First-principles data

1. reaction Ru(CH2)Cp(CO)2* → RuCp(CO)2* + CH2* on Ru(0001): harmonic transition-state theory on r2SCAN+rVV10//rev-vdW-DF2 (remark: the same calculation in rev-vdW-DF2 missed its lab check on barriers) log10 of the forward rate constant in s⁻¹ at 200 °C 12.6, log10 of the forward rate constant in s⁻¹ at 300 °C 12.6, log10 of the forward rate constant in s⁻¹ at 400 °C 12.7, base-10 logarithm of the per-site reverse rate constant in s⁻¹ at 300 °C and unit coverages 4.6
2. AlHCl(a) → AlCl(a) + H(a) on the Mo(110) facet: harmonic transition-state theory on optB88-vdW//rev-vdW-DF2 (remark: the same calculation in rev-vdW-DF2 missed its lab check on barriers) log10 of the forward rate constant in s⁻¹ at 200 °C 11.6, log10 of the forward rate constant in s⁻¹ at 300 °C 11.9, log10 of the forward rate constant in s⁻¹ at 400 °C 12.1, base-10 logarithm of the per-site reverse rate constant in s⁻¹ at 300 °C and unit coverages 10.5